Simulation summary

Crystal & Symmetry & Theory & E_form [eV atom⁻¹] \\
\hline
PdNiSi & P4/nmm & MACE-MPA-0 (machine-learned potential) & -0.64 \\